DFT results

Ce-substituted Pca2₁ ZrO₂, 6.25% of cation sites, film orientation (111), biaxial strain +2%, one Zr₃₀Ce₂O₆₄ SQS, switching path: uniform, via Pbcm, oxygen through the cation planes by r2SCAN+rVV10 -> average anion displacement relative to the cations 0.782 angstrom, effective charge of an anion over its travel -2.03 e
magnesium-doped Hf₀.₅Zr₀.₅O₂ in the polar Pca2_1 phase, Mg on 3.12% of cation sites with compensating V_O on 1.56% of O sites, uniform switching through the tetragonal structure, (111) film, ε_biax = -3%, one quasirandom Zr₁₆Hf₁₅MgO₆₃ cell by r2SCAN+rVV10 (remark: the tetragonal structure is no minimum here, so the path may pass by others) -> average anion displacement relative to the cations 0.553 angstrom, effective charge of an anion over its travel -1.97 e
Ti-substituted Pca2₁ HfO₂, 6.25% of cation sites, (111) film, +2% biaxial strain, Hf₃₀Ti₂O₆₄ SQS cell, homogeneous polarization switching with polar and spacer layers interchanged by r2SCAN+rVV10 -> average anion displacement relative to the cations 0.499 angstrom, effective charge of an anion over its travel -1.92 e
scandium-doped Hf₀.₅Zr₀.₅O₂ in the polar Pca2_1 phase, Sc on 6.25% of cation sites with compensating V_O on 1.56% of O sites, film orientation (111), biaxial strain +1%, one Hf₁₅Zr₁₅Sc₂O₆₃ SQS, switching path: uniform, via Pbcm, oxygen through the cation planes by r2SCAN+rVV10 -> average anion displacement relative to the cations 0.724 angstrom, effective charge of an anion over its travel -2.02 e
magnesium-doped ZrO₂ in the polar Pca2_1 phase, Mg on 3.12% of cation sites with compensating V_O on 1.56% of O sites, (111) film, 0% biaxial strain, Zr₃₁MgO₆₃ SQS cell, homogeneous polarization switching with polar and spacer layers interchanged by r2SCAN+rVV10 -> average anion displacement relative to the cations 0.546 angstrom, effective charge of an anion over its travel -1.97 e
Sn-substituted Pca2₁ Hf₀.₅Zr₀.₅O₂, 12.5% of cation sites, σ = 0, Hf₁₄Zr₁₄Sn₄O₆₄ SQS (one configuration), homogeneous P reversal through Pbcm, O anions traversing the metal planes by r2SCAN+rVV10 -> average anion displacement relative to the cations 0.725 angstrom, effective charge of an anion over its travel -2.05 e
polar orthorhombic HfO₂ whose cation sites are 12.5% La and 6.25% Ti, with 3.12% of the O sites vacant to compensate, all stresses relaxed to zero, one SQS model Hf₂₆La₄Ti₂O₆₂, homogeneous (not domain-wall) switching with polar and spacer layers swapped by r2SCAN+rVV10 (remark: the polar phase is strongly distorted) -> average anion displacement relative to the cations 0.414 angstrom, effective charge of an anion over its travel -1.97 e
polar orthorhombic (Pca21) ZrO2 with La on 12.5% of the cation sites and Ta on 12.5% of the cation sites, stress-free, one quasi-random Zr24La4Ta4O64 cell, uniform polarization reversal with the polar and spacer layers swapping roles by r2SCAN+rVV10 (remark: the polar phase is strongly distorted) -> average anion displacement relative to the cations 0.438 angstrom, effective charge of an anion over its travel -1.97 e
gallium-doped Hf₀.₅Zr₀.₅O₂ in the polar Pca2_1 phase, Ga on 6.25% of cation sites with compensating V_O on 1.56% of O sites, film orientation (001), biaxial strain -2%, one Hf₁₅Zr₁₅Ga₂O₆₃ SQS, switching path: uniform, via Pbcm, oxygen through the cation planes by r2SCAN+rVV10 -> average anion displacement relative to the cations 0.730 angstrom, effective charge of an anion over its travel -1.97 e
polar orthorhombic ZrO₂ (space group Pca2₁), (001) film, -2% biaxial strain, homogeneous switching via Pbcm with O crossing the cation planes by r2SCAN+rVV10 -> average anion displacement relative to the cations 0.677 angstrom, effective charge of an anion over its travel -1.96 e
Ge-substituted Pca2₁ ZrO₂, 6.25% of cation sites, (001) film, -2% biaxial strain, Zr₃₀Ge₂O₆₄ SQS cell, homogeneous polarization switching with polar and spacer layers interchanged by r2SCAN+rVV10 -> average anion displacement relative to the cations 0.521 angstrom, effective charge of an anion over its travel -2.01 e
cadmium-doped HfO₂ in the polar Pca2_1 phase, Cd on 3.12% of cation sites with compensating V_O on 1.56% of O sites, zero stress, single Hf₃₁CdO₆₃ SQS, homogeneous polarization switching via the tetragonal phase by r2SCAN+rVV10 -> average anion displacement relative to the cations 0.541 angstrom, effective charge of an anion over its travel -1.95 e
polar orthorhombic (Pca21) HfO2 with Y on 6.25% of the cation sites and Ta on 6.25% of the cation sites, stress-free, one quasi-random Hf28Y2Ta2O64 cell, uniform polarization reversal with oxygen crossing the cation planes, through Pbcm by r2SCAN+rVV10 -> average anion displacement relative to the cations 0.693 angstrom, effective charge of an anion over its travel -2.04 e
wurtzite GaN with Be on 18.8% of the cation sites and compensating vacancies on 6.25% of the N sites, zero stress, single Ga₃₉Be₉N₄₅ SQS, homogeneous polarization switching via the nonpolar h-BN-like phase by r2SCAN+rVV10 -> average anion displacement relative to the cations 1.241 angstrom, effective charge of an anion over its travel -2.93 e
calcium-doped HfO₂ in the polar Pca2_1 phase, Ca on 3.12% of cation sites with compensating V_O on 1.56% of O sites, uniform switching through the tetragonal structure, (111) film, ε_biax = -1%, one quasirandom Hf₃₁CaO₆₃ cell by r2SCAN+rVV10 -> average anion displacement relative to the cations 0.548 angstrom, effective charge of an anion over its travel -1.95 e
ZrO₂ (polar orthorhombic, No. 29) doped with Nb on 3.12% of cation sites and N on 1.56% of anion sites, zero stress, single Zr₃₁NbO₆₃N SQS, homogeneous polarization switching via the tetragonal phase by r2SCAN+rVV10 -> average anion displacement relative to the cations 0.572 angstrom, effective charge of an anion over its travel -1.97 e
yttrium-doped Hf₀.₅Zr₀.₅O₂ in the polar Pca2_1 phase, Y on 6.25% of cation sites with compensating V_O on 1.56% of O sites, (111) film, +3% biaxial strain, Hf₁₅Zr₁₅Y₂O₆₃ SQS cell, homogeneous polarization switching with polar and spacer layers interchanged by r2SCAN+rVV10 -> average anion displacement relative to the cations 0.423 angstrom, effective charge of an anion over its travel -1.94 e
Te-substituted Pca2₁ ZrO₂, 12.5% of cation sites, zero stress, single Zr₂₈Te₄O₆₄ SQS, homogeneous polarization switching via the tetragonal phase by r2SCAN+rVV10 (remark: the tetragonal structure is distorted) -> average anion displacement relative to the cations 0.535 angstrom, effective charge of an anion over its travel -1.77 e
polar orthorhombic HfO₂ (space group Pca2₁), (111) film at 0% in-plane biaxial strain, single-domain switching via the tetragonal structure by r2SCAN+rVV10 -> average anion displacement relative to the cations 0.572 angstrom, effective charge of an anion over its travel -1.95 e
La-substituted wurtzite GaN (16.7% cation-site substitution), (0001) film, -2% biaxial strain, Ga₄₀La₈N₄₈ SQS cell, homogeneous polarization switching via the h-BN-like structure by r2SCAN+rVV10 -> average anion displacement relative to the cations 1.368 angstrom, effective charge of an anion over its travel -2.91 e
Hf₀.₅Zr₀.₅O₂ (polar orthorhombic, No. 29) doped with Lu and Ta on 12.5% and 12.5% of the cation sites respectively, all stresses relaxed to zero, one SQS model Hf₁₂Zr₁₂Lu₄Ta₄O₆₄, homogeneous (not domain-wall) switching with polar and spacer layers swapped by r2SCAN+rVV10 -> average anion displacement relative to the cations 0.573 angstrom, effective charge of an anion over its travel -1.96 e
Ge-substituted Pca2₁ Hf₀.₅Zr₀.₅O₂, 6.25% of cation sites, (111) film, +1% biaxial strain, Hf₁₅Zr₁₅Ge₂O₆₄ SQS cell, homogeneous polarization switching with polar and spacer layers interchanged by r2SCAN+rVV10 -> average anion displacement relative to the cations 0.454 angstrom, effective charge of an anion over its travel -1.92 e
o-ZrO₂:Ce (Pca2₁, 12.5% of cations) with the dopants filling successive neighbouring cation planes stacked along [010], stress-free Zr₂₈Ce₄O₆₄ supercell, uniform ferroelectric switching through the tetragonal phase by r2SCAN+rVV10 -> average anion displacement relative to the cations 0.513 angstrom, effective charge of an anion over its travel -1.96 e
HfO₂ (polar orthorhombic, No. 29) doped with Lu and Nb on 12.5% and 12.5% of the cation sites respectively, zero stress, single Hf₂₄Lu₄Nb₄O₆₄ SQS, homogeneous polarization switching via the tetragonal phase by r2SCAN+rVV10 -> average anion displacement relative to the cations 0.576 angstrom, effective charge of an anion over its travel -1.97 e
Sn-substituted Pca2₁ HfO₂, 25% of cation sites, zero stress, single Hf₂₄Sn₈O₆₄ SQS, homogeneous polarization switching via the tetragonal phase by r2SCAN+rVV10 (remark: the tetragonal structure is distorted) -> average anion displacement relative to the cations 0.492 angstrom, effective charge of an anion over its travel -1.89 e
ZrO₂ (polar orthorhombic, No. 29) doped with In and Ta on 3.12% and 3.12% of the cation sites respectively, σ = 0, Zr₃₀InTaO₆₄ SQS (one configuration), homogeneous P reversal through Pbcm, O anions traversing the metal planes by r2SCAN+rVV10 -> average anion displacement relative to the cations 0.697 angstrom, effective charge of an anion over its travel -2.03 e
Ti-substituted Pca2₁ ZrO₂, 25% of cation sites, all stresses relaxed to zero, one SQS model Zr₂₄Ti₈O₆₄, homogeneous (not domain-wall) switching with polar and spacer layers swapped by r2SCAN+rVV10 -> average anion displacement relative to the cations 0.390 angstrom, effective charge of an anion over its travel -1.92 e
o-HfO₂:Zr (Pca2₁, 50% of cations) with the dopants filling successive neighbouring cation planes stacked along [010], zero stress, Hf₁₆Zr₁₆O₆₄ supercell, homogeneous switching via Pbcm with O atoms crossing the cation planes by r2SCAN+rVV10 -> average anion displacement relative to the cations 0.693 angstrom, effective charge of an anion over its travel -2.03 e
Pca21-phase ZrO₂ with Nb on 12.5% and vacancies on 3.12% of the cation sites, the vacancies compensating the dopant charge, σ = 0, Zr₂₇Nb₄O₆₄ SQS (one configuration), homogeneous P reversal through Pbcm, O anions traversing the metal planes by r2SCAN+rVV10 -> average anion displacement relative to the cations 0.690 angstrom, effective charge of an anion over its travel -2.03 e
Ti-substituted Pca2₁ Hf₀.₅Zr₀.₅O₂, 6.25% of cation sites, film orientation (001), biaxial strain -2%, one Hf₁₅Zr₁₅Ti₂O₆₄ SQS, switching path: uniform, via Pbcm, oxygen through the cation planes by r2SCAN+rVV10 -> average anion displacement relative to the cations 0.671 angstrom, effective charge of an anion over its travel -1.97 e
dysprosium-doped HfO₂ in the polar Pca2_1 phase, Dy on 6.25% of cation sites with compensating V_O on 1.56% of O sites, all stresses relaxed to zero, one SQS model Hf₃₀Dy₂O₆₃, homogeneous (not domain-wall) switching with polar and spacer layers swapped by r2SCAN+rVV10 -> average anion displacement relative to the cations 0.541 angstrom, effective charge of an anion over its travel -1.94 e
HfO₂ (polar orthorhombic, No. 29) doped with Ca and Mo on 6.25% and 6.25% of the cation sites respectively, zero stress, single Hf₂₈Ca₂Mo₂O₆₄ SQS, homogeneous polarization switching via the tetragonal phase by r2SCAN+rVV10 -> average anion displacement relative to the cations 0.563 angstrom, effective charge of an anion over its travel -1.97 e